bare (110)-oriented tungsten surface, surface W atom (bonded to 10 W, and to 2 Cl of the adsorbate; 0.1 Å above the adsorbate-free surface's top heavy atom) beside the adsorbed product of the step TiCl2* → TiCl* + Cl* (earlier: TiCl4 dissociates at its bond to Cl, then the fragment gives Cl to the face), adsorbed at an areal density of 0.88/nm²; r²SCAN+rVV10 (remark: the product may have lower forms); shortest W–W bond length: 2.73 Å; length of the longest tungsten–tungsten bond: 3.16 Å; distance from surface W to the bonded Cl atom of the adsorbate: 2.62 Å